Simulation summary

With r2SCAN+rVV10, we obtain for a C atom (in CH3; bonded to 3 H, and to Ge of the surface) of reacted AlMe2Cl (split into CH3AlCl (on Ge) and CH3 (on Ge)) on clean Ge(100)-p(2×2) surface with asymmetric dimers (coverage 0.78 × 10¹⁴ cm⁻²) (remark: other products may be lower) a C–H bond length of 1.09 angstrom, a length of the C-Ge bond to the substrate of 1.96 angstrom and a perpendicular height above the outermost heavy atom of the adsorbate-free substrate of 1.4 angstrom. Calculations on a Si atom (bonded to N and 3 C) of intact adsorbed SiMe3(NEt2) on Ru(0001) slab with an ordered (2×2) overlayer of O adatoms in threefold hcp positions (¼ monolayer) (coverage 0.99 × 10¹⁴ cm⁻²) with r2SCAN ΔSCF on r2SCAN+rVV10 geometries (remark: its lab check passed, but had no case like this; the hole is probably overscreened in this small cell) yield a Si 2p3/2 core-level binding energy (CLBE, Fermi-level reference, aligned to one measured peak) of 100.46 eV.